First-principles data

When Co substituting for Al at the coincidence interface of Al-terminated θ-CuAl2(001) with Ti(0001) (on the Al site 1.1 Å from the interface, 1 solute atom per 1.08 nm², 3:15 surface cell match, 15° rotation, Ti strained by 0.1% and -3.6%) is calculated with r2SCAN (remark: not checked against measurements; an idealized interface, with no sites tried inside the Ti; the partner has distorted; may depend strongly on the coverage; the host has moments that may be an artifact; the interface was relaxed in a higher electronic state), the ΔE_seg from a substitutional site in bulk CuAl2 (negative = attractive) is -1.02 eV.
We ran PBEsol on Ge occupying Cu sites at the (211) twin boundary of θ-CuAl2 (one solute per 0.74 nm² of boundary area) (remark: not checked against measurements) and found that its E_seg at the most stable segregation site, relative to a substitutional site in bulk CuAl2 (negative if bound) is -0.21 eV.